[DFT-r2SCAN] Na₂LaSbTeS₃ (space group #6): mean separation ⟨d⟩ between tellurium and its 6 closest neighbors = 3.129 Å, mean separation ⟨d⟩ between sulfur and its 6 closest neighbors = 2.952 Å
[DFT-r2SCAN] Cd5STe4 (space group C2/m): mean separation ⟨d⟩ between tellurium and its 6 closest neighbors = 3.051 Å
[DFT-HSE06] Pb₅STe₃Se (space group #44): mean separation ⟨d⟩ between tellurium and its 6 closest neighbors = 3.221 Å
[DFT-PBEsol] Tl₈S₂TeSe (space group #2): mean separation ⟨d⟩ between tellurium and its 6 closest neighbors = 3.150 Å
[DFT-PBEsol] PbCdSn2TeSe3 (space group Pmmm): mean separation ⟨d⟩ between tellurium and its 6 closest neighbors = 3.037 Å
[DFT-r2SCAN] Ca₂Sn₂TeSeO₁₂ (space group #5): mean separation ⟨d⟩ between tellurium and its 6 closest neighbors = 1.930 Å, mean separation ⟨d⟩ between selenium and its 6 closest neighbors = 1.819 Å
[DFT-r2SCAN] ordered PbSe₀.₃₇₅Te₀.₆₂₅ (space group #10): mean separation ⟨d⟩ between tellurium and its 6 closest neighbors = 3.237 Å
[DFT-HSE06] BaCa4Te5 (space group C2/m): mean separation ⟨d⟩ between tellurium and its 6 closest neighbors = 3.262 Å
[rev-vdW-DF2] Bi₄As₄Se₈TeS₃ (space group #6): mean separation ⟨d⟩ between tellurium and its 6 closest neighbors = 3.077 Å, mean separation ⟨d⟩ between sulfur and its 6 closest neighbors = 2.899 Å
[DFT-r2SCAN] CaPb₂SnTe₂S₂ (space group #10): mean separation ⟨d⟩ between tellurium and its 6 closest neighbors = 3.105 Å, mean separation ⟨d⟩ between sulfur and its 6 closest neighbors = 3.106 Å
[rev-vdW-DF2] Ga₆S₆Te₂Se (space group #12): mean separation ⟨d⟩ between tellurium and its 6 closest neighbors = 2.924 Å, mean separation ⟨d⟩ between selenium and its 6 closest neighbors = 2.889 Å
[DFT-HSE06] SnPb₅SeTeS₄ (space group #6): mean separation ⟨d⟩ between tellurium and its 6 closest neighbors = 3.176 Å, mean separation ⟨d⟩ between sulfur and its 6 closest neighbors = 3.052 Å